Relaxed structures from a DFT study of a free-standing 0.61 nm diameter [111] nanowire of TaC (Fm-3m); 20 atoms per repeat

They can include metastable forms, forms that only their symmetry keeps from distorting, and reference structures, such as a clean host or a free molecule. Many lattices were held, and may come from another functional.

A wire (10 C and 10 Ta atoms), relaxed in PBEsol:
20
Lattice="7.7371 0 0 0 16.5 0 0 -8.25 14.2894" pbc="T F F"
C 1.036 3.838 4.841
Ta 7.589 5.407 4.923
C 3.954 5.377 4.976
Ta 5.05 3.724 5.058
C 1.036 6.263 6.241
Ta 2.422 4.641 6.251
C 3.869 2.765 6.359
Ta 0 2.872 6.421
C 6.451 4.538 6.43
Ta 5.05 6.133 6.449
Ta 2.687 2.117 7.841
C 1.286 3.712 7.86
Ta 0 5.378 7.868
C 3.869 5.485 7.93
C 6.701 1.987 8.048
Ta 5.315 3.609 8.038
Ta 2.687 4.526 9.231
C 3.783 2.873 9.313
Ta 0.148 2.842 9.366
C 6.701 4.412 9.448

A wire (10 C and 10 Ta atoms), relaxed in r2SCAN:
20
Lattice="7.7371 0 0 0 16.5 0 0 -8.25 14.2894" pbc="T F F"
C 1.033 3.845 4.83
Ta 7.583 5.412 4.916
C 3.97 5.376 4.978
Ta 5.044 3.71 5.051
Ta 2.401 4.651 6.233
C 1.034 6.269 6.23
C 3.869 2.748 6.35
Ta 0 2.853 6.411
C 6.45 4.534 6.437
Ta 5.043 6.146 6.458
Ta 2.694 2.104 7.831
C 1.288 3.716 7.853
Ta 0 5.397 7.879
C 3.868 5.502 7.94
C 6.704 1.981 8.059
Ta 5.336 3.599 8.056
Ta 2.694 4.54 9.238
C 3.768 2.874 9.311
Ta 0.154 2.838 9.373
C 6.704 4.405 9.459

A wire (10 C and 10 Ta atoms, net moment 4 μB), relaxed in r2SCAN:
20
Lattice="7.7371 0 0 0 16.5 0 0 -8.25 14.2894" pbc="T F F"
C 1.04 3.848 4.832
Ta 7.585 5.4 4.936
C 4.046 5.372 4.986
Ta 5.044 3.668 5.055
Ta 2.384 4.664 6.212
C 1.039 6.267 6.228
C 3.869 2.749 6.35
Ta 0 2.813 6.387
C 6.408 4.529 6.445
Ta 5.045 6.164 6.496
Ta 2.693 2.086 7.793
C 1.329 3.721 7.845
Ta 0 5.437 7.902
C 3.869 5.501 7.939
C 6.698 1.983 8.062
Ta 5.353 3.586 8.077
Ta 2.693 4.582 9.235
C 3.691 2.878 9.303
Ta 0.152 2.85 9.353
C 6.698 4.402 9.458
